{"compound": "ordered Cd0.5Hg0.5S(100)", "space_group": "P-4m2, tetragonal", "system": "6.2 Å film", "method": "DFT (PBEsol)", "calculated minimum direct band gap [eV]": 1.216}
{"compound": "BaAuGa2(11-20)", "space_group": "R-3m, rhombohedral", "system": "8.8 Å film", "method": "TM", "density of electronic states g(E) within roughly 0.2 eV on either side of the Fermi level [states/eV per atom]": 0.501}